Calculated properties

With DFT-PBE, we obtain for Bi4PO4Cl [C2/m] an atomic volume of 20 A^3/atom.

With DFT-PBEsol, we obtain for Sc2AlN3 [Immm] an atomic volume of 10 A^3/atom.